Calculations on conduction-band electrons in rhombohedral ScInS$_2$ [No. 160] with HSE06 + spin-orbit coupling yield a thermopower S with 1e+18 carriers/cm³ at 900 K of -428 μV/K, a thermopower S with 1e+19 carriers/cm³ at 900 K of -527 μV/K, a thermopower S with 1e+20 carriers/cm³ at 900 K of -338 μV/K and a thermopower S with 1e+21 carriers/cm³ at 900 K of -164 μV/K.
Calculations on rhombohedral ordered Hg$_{0.2}$Cd$_{0.8}$Te [No. 160] with r2SCAN+rVV10 and r2SCAN yield a maximum thickness-shear electromechanical coupling coefficient k² of 0.4 %, a maximum effective transverse piezoelectric stress constant of a clamped thin film of 0.10 C m⁻² and a maximum piezoelectric energy-harvesting figure of merit (FOM) of 0.1 GPa.
With r2SCAN+rVV10 and PBEsol+U, we obtain for tetragonal CsMnBi [No. 129] a highest longitudinal-optic (LO) polar mode frequency of 173 cm⁻¹.
With HSE06 + spin-orbit coupling, we obtain for free holes in rhombohedral KAuF$_6$ [No. 166] (remark: The holes are so heavy that they may hop rather than move in bands, which the calculation assumes) a thermopower S with 1e+18 carriers/cm³ at 900 K of 845 μV/K, a thermopower S with 1e+19 carriers/cm³ at 900 K of 647 μV/K, a thermopower S with 1e+20 carriers/cm³ at 900 K of 448 μV/K and a thermopower S with 1e+21 carriers/cm³ at 900 K of 246 μV/K.